Formula	Space group	System	Functional	Remark	Result
Si0.5Ge0.5(001)-2×1 with H surface coverage, in-plane lattice constant fixed to that of Si (ε = −2.0%)	-	reaction SiH2(g) + H* → SiH3* (insertion in a surface bond) at a surface Si atom, A = 2.36 nm² per surface cell	r2SCAN+rVV10	not checked against measurements; a structure isn't fully relaxed; one random arrangement of the alloy	product energy referenced to the separated reactants -2.99 eV
α-cristobalite SiO2(101) at a single-silanol coverage of 4.9 groups/nm²	-	etch step (*O)2Si(OH)2 + H2O(g) + NH3(g) → (*O)Si(OH)3 + *OH + NH3(g) (H2O breaking the Si-O back bond, with NH3 as the proton's relay; once the site has reacted with 1 H2O), simulation cell of 1.63 nm²	RPBE//r2SCAN+rVV10	r2SCAN+rVV10 missed its lab check on barriers; a better way to the gas may need less; a higher saddle may lie on the way; the saddle covers only a later part of the step	overall energy barrier (largest increase from any state to a subsequent one, including desorption) 1.17 eV
wurtzite GaN	P63mc	Se on N's site, charge +1, no free-carrier scattering, 1e20 defects/cm³, averaged over directions	HSE06 (partly with r2SCAN force constants) + T-matrix and Boltzmann transport	the same calculation in r2SCAN missed its lab check on dopants that give free carriers; the defect's scattering is probably a little low	lattice thermal conductivity at 300 K with defect scattering from force-constant changes only 156 W/m-K
H⁻ + HOPHO2⁺ (rearranged) ion-pair channel of gas-phase H3PO3 under electron impact	-	parent molecule: phosphonic acid	r2SCAN-D4//ωB97X-D3(BJ)	not checked against measurements	thermochemical reaction threshold ΔE(0 K) 11.20 eV
SiHF3(a) → SiHF2(a) + F(a) on the (110) face of CsCl-prototype RuSi terminated by both Ru and Si	-	-	RPBE//rev-vdW-DF2	a pose with a barely broken bond is lower; the barrier may be too low, as DFT didn't follow the whole path; it probably has a faster way to split; DFT didn't follow the whole path; the reactant is unbound in this method, so this means little	E_TS − E_IS, with the adsorbed reactant as initial state 1.36 eV
gaseous IrI4	-	name: iridium tetraiodide	PBE0-D3(BJ)//ωB97X-D3(BJ)	not checked against measurements; probably a little low, as the bonds to iodine come out too short	VEA 3.23 eV
the gas-phase reaction InH2Et → InH + C2H6	-	-	ωB97M(2)//PBE0-D3(BJ)	not checked against measurements	heat of reaction at 298 K (ΔH, negative if exothermic) -29.9 kJ mol⁻¹
amorphous Ga-Zn oxide (Ga:Zn = 2:1)	-	Zn atom (bonded to 4 O; 3.91 Å from the defect) at an O vacancy holding one H (charge -1; as H on metal; the missing O was bonded to 2 Ga and 1 Zn; nearest metals Ga at 1.4 Å, Zn at 1.5 Å, Ga at 2.1 Å, Zn at 3.1 Å and Ga at 3.3 Å)	HSE06 on r2SCAN geometries	such values missed their lab check; a learned potential made the glass; metals trap two of the electrons, and in HSE06 such forms are almost never as stable as charge +1	C_Q(⁶⁷Zn) -17.9 MHz